r²SCAN-D4//PBE0-D3(BJ) gives the gas-phase reaction InH2Me → InH + CH4 (remark: not checked against measurements) a ΔH_298K for the reaction of -17.4 kJ/mol.

r²SCAN-D4//ωB97X-D3(BJ) predicts that the gas-phase reaction SiCl4 + H2O → SiCl3OH + HCl has a 298 K reaction enthalpy of -22.3 kJ/mol.

r²SCAN-D4//ωB97X-D3(BJ) predicts that the homogeneous gas reaction in which IrCl(CO)3 oxidatively adds NH3 to afford IrH(NH2)Cl(CO)3 (remark: the same calculation in ωB97M-V missed its lab check on transition metals' reaction enthalpies) has a 298 K reaction enthalpy of 55.8 kJ/mol.

RPBE//PBE0-D3(BJ) predicts that the gas-phase reaction TaCl4 → TaCl3 + Cl (remark: a ground state's spin is unsure) has a ΔH_298K of reaction of 405.8 kJ/mol.

PBE0-D3(BJ) gives the gas-phase reaction ZnCl(OiPr) → ZnCl(OH) + propene (remark: not checked against measurements) a ΔH_298K for the reaction of 66.6 kJ/mol and a reaction entropy at a temperature of 298 K and a pressure of 1 bar of 172 J/(mol K).

PW6B95-D3(BJ)//ωB97X-D3(BJ) gives the gas-phase addition MoO2Cl2 + Si2H6 → MoO(SiH3O)(SiH3)Cl2 (remark: not checked against measurements) a 298 K reaction enthalpy of -62.5 kJ/mol.

ωB97M(2)//PBE0-D3(BJ) predicts that the gas-phase reaction Al(N(CH3)2)2Cl → Al(N(CH3)2)2 + Cl (remark: not checked against measurements) has a ΔH_298K of reaction of 508.3 kJ/mol.

r²SCAN-D4//ωB97X-D3(BJ) predicts that the gas-phase silylation IrCp(CO)2 + SiH4 → Ir(SiH3)(CO)2 + CpH (remark: not checked against measurements) has a 298 K reaction enthalpy of 136.4 kJ/mol.

r²SCAN-D4//PBE0-D3(BJ) gives the gas-phase reaction Al(CH3CH(CH3)O)I2 → Al(CH3CH(CH3)O)I + I (remark: not checked against measurements) a ΔH_298K of reaction of 322.1 kJ/mol.

optB88-vdW//PBE0-D3(BJ) predicts that the gas-phase reaction Cu(iPr-amd) → CuH + CH3CH(CH3)NC(CH3)NC(CH3)CH3 (iPr-amd: N,N'-diisopropylacetamidinate) (remark: not checked against measurements) has a ΔH_298K of reaction of 104.2 kJ/mol.

CCSD(T)//PBE0-D3(BJ) predicts that the gas-phase reaction SiMe(NMe2)3 → SiHMe(NMe2)2 + MeN=CH2 (remark: not checked against measurements) has a ΔH_298K for the reaction of 159.7 kJ/mol.

ωB97M-V//PBE0-D3(BJ) gives the gas-phase reaction SiI(CH3)3 → C2H6 + SiICH3 (remark: not checked against measurements) a ΔH_298K of reaction of 239.3 kJ/mol.